- Al7As3Sb4 (R3m), neutral Sb vacancy (site 3 of 4), 42-atom cell, from the pure elements: r²SCAN energy of formation 3.53 eV